Ta2TiIr (space group Fm-3m); rVV10; volume: 17 Å³ per atom
Cd2Sn2As2BiSb (space group C2, #5), +2.4% uniaxial strain along [100]; GGA-PBEsol; volume: 32 Å³ per atom
Ba2NbS2Se2 (space group I4/mmm); HSE06 hybrid DFT; volume: 27 Å³ per atom
Hg2Zn3S2Te3 (space group R3m, #160), +1% biaxial strain in the (10-10) plane; Stillinger-Weber (force field); volume: 27 Å³ per atom